Relaxed structures from a DFT study of Ag at the coincidence interface of Mo(110) with N-terminated WC-type TaN(0001)

They can include metastable forms and reference structures, such as a clean host or a free molecule. Learned potentials proposed many of the starting structures, and made any amorphous part.

A slab (AgMo89N56Ta42), relaxed in r2SCAN with the first 43 atoms held:
188
Lattice="0 7.7175 0 -13.6428 0 0 0 0 34.03" pbc="T T F"
Ta -7.311 0.34 13.397
Ta -13.247 1.516 13.412
Ta -2.503 2.002 13.376
Ta -5.38 2.527 13.371
Ta -8.296 3.112 13.43
Ta -0.578 4.255 13.393
Ta -3.467 4.739 13.373
Ta -6.343 5.292 13.394
Ta -12.262 6.477 13.447
Ta -1.54 6.986 13.381
Ta -4.421 7.488 13.366
Ta -10.272 0.92 13.471
Ta -11.268 3.704 13.487
Ta -9.288 5.874 13.455
N -6.949 1.996 14.668
N -7.91 4.771 14.691
N -5.987 6.945 14.685
N -8.869 7.511 14.684
N -12.034 0.483 14.808
N -1.248 0.929 14.797
N -4.09 1.382 14.767
N -9.873 2.564 14.752
N -13.005 3.226 14.801
N -2.207 3.646 14.785
N -5.044 4.138 14.751
N -0.305 5.943 14.792
N -3.147 6.373 14.777
N -10.993 5.407 14.867
Mo -2.553 1.939 16.229
Mo -5.4 2.187 16.242
Mo -0.736 4.326 16.245
Mo -3.5 4.634 16.224
Mo -1.613 6.983 16.233
Mo -4.436 7.294 16.222
Mo -13.432 1.659 16.27
Mo -9.119 4.539 16.331
Mo -6.352 4.677 16.347
Mo -12.505 6.724 16.314
Mo -10.798 1.793 16.408
Mo -8.129 2.03 16.39
Mo -9.86 7.12 16.394
Mo -7.203 7.239 16.376
Mo -11.783 4.179 16.456
Ag -4.437 7.519 3.018
Ta -4.371 7.621 5.643
N -4.008 1.648 6.296
N -3.033 6.498 6.37
N -6.02 7.078 6.404
N -1.228 0.946 6.529
N -4.998 4.334 6.498
N -11.858 0.404 6.589
N -6.876 2.1 6.553
N -9.847 2.593 6.593
N -12.83 3.15 6.572
N -2.184 3.739 6.553
N -7.84 4.828 6.592
N -10.845 5.348 6.599
N -0.191 5.928 6.563
N -8.839 7.581 6.604
Ta -5.285 2.623 7.465
Ta -3.383 4.924 7.541
Ta -6.3 5.448 7.536
Ta -7.298 0.405 7.621
Ta -10.262 0.893 7.62
Ta -13.219 1.448 7.592
Ta -2.456 2.056 7.564
Ta -8.307 3.14 7.619
Ta -11.237 3.649 7.607
Ta -0.508 4.217 7.587
Ta -9.283 5.875 7.626
Ta -12.211 6.413 7.603
Ta -1.468 6.979 7.615
N -1.143 0.91 9.138
N -4.075 1.581 9.081
N -2.106 3.67 9.141
N -5.093 4.242 9.086
N -3.018 6.367 9.127
N -6.183 6.949 9.133
N -11.898 0.357 9.18
N -7.098 2.001 9.154
N -9.979 2.56 9.182
N -12.857 3.119 9.165
N -8.075 4.755 9.183
N -10.939 5.317 9.186
N -0.168 5.875 9.16
N -9.032 7.518 9.187
Ta -4.429 7.527 10.358
Ta -7.375 0.348 10.533
Ta -13.196 1.47 10.548
Ta -2.485 2.02 10.494
Ta -5.401 2.564 10.471
Ta -0.521 4.221 10.536
Ta -3.444 4.772 10.491
Ta -6.399 5.316 10.503
Ta -1.498 6.971 10.518
Ta -10.291 0.912 10.579
Ta -8.346 3.11 10.559
Ta -11.258 3.671 10.581
Ta -9.323 5.867 10.577
Ta -12.225 6.431 10.568
N -4.107 1.436 11.904
N -5.074 4.197 11.937
N -3.137 6.416 11.921
N -6.038 6.956 11.926
N -11.914 0.385 12.015
N -1.189 0.921 11.966
N -7.02 2.003 11.956
N -9.96 2.572 12.024
N -12.881 3.143 12.002
N -2.163 3.665 11.95
N -8.002 4.767 11.982
N -10.942 5.333 12.037
N -0.213 5.893 11.985
N -8.985 7.524 12.002
Mo -0.846 0.587 18.5
Mo -6.305 0.713 18.495
Mo -3.575 0.689 18.474
Mo -1.766 3.2 18.495
Mo -7.24 3.284 18.494
Mo -4.483 3.281 18.48
Mo -13.589 5.704 18.544
Mo -8.165 5.829 18.525
Mo -2.665 5.806 18.477
Mo -5.4 5.856 18.477
Mo -11.802 0.552 18.596
Mo -9.061 0.662 18.605
Mo -12.706 3.114 18.62
Mo -9.973 3.196 18.625
Mo -10.877 5.73 18.612
Mo -5.416 1.984 20.74
Mo -2.688 1.956 20.734
Mo -3.601 4.543 20.729
Mo -4.5 7.123 20.732
Mo -1.786 7.088 20.745
Mo -13.617 1.926 20.777
Mo -10.868 1.92 20.819
Mo -8.128 1.943 20.788
Mo -11.797 4.489 20.81
Mo -9.035 4.502 20.796
Mo -6.317 4.549 20.76
Mo -0.881 4.512 20.761
Mo -12.701 7.065 20.787
Mo -9.953 7.065 20.802
Mo -7.216 7.102 20.769
Mo -11.792 0.645 23.009
Mo -3.604 0.65 22.954
Mo -0.881 0.649 22.986
Mo -9.044 0.66 23.005
Mo -6.321 0.658 22.98
Mo -12.701 3.219 23.009
Mo -9.965 3.226 23.009
Mo -7.221 3.245 23.009
Mo -4.507 3.222 22.973
Mo -1.799 3.225 22.983
Mo -13.619 5.794 22.999
Mo -10.868 5.795 23.018
Mo -8.138 5.81 23.014
Mo -5.426 5.79 22.981
Mo -2.694 5.797 22.965
Mo -13.611 1.942 25.246
Mo -8.147 1.927 25.179
Mo -5.435 1.957 25.212
Mo -2.692 1.958 25.199
Mo -11.788 4.507 25.249
Mo -3.624 4.543 25.223
Mo -0.878 4.517 25.235
Mo -9.965 7.064 25.23
Mo -7.198 7.072 25.235
Mo -4.495 7.096 25.156
Mo -1.796 7.109 25.241
Mo -10.864 1.913 25.264
Mo -9.027 4.483 25.252
Mo -6.317 4.513 25.267
Mo -12.701 7.08 25.251
Mo -3.686 0.713 27.341
Mo -9.955 3.156 27.327
Mo -1.813 3.239 27.341
Mo -4.412 3.294 27.314
Mo -8.249 5.707 27.335
Mo -2.717 5.861 27.312
Mo -11.785 0.619 27.365
Mo -8.978 0.567 27.359
Mo -0.89 0.683 27.356
Mo -12.673 3.24 27.362
Mo -10.862 5.779 27.354
Mo -0.003 5.784 27.358
Mo -6.753 1.78 27.518
Mo -5.881 7.176 27.527
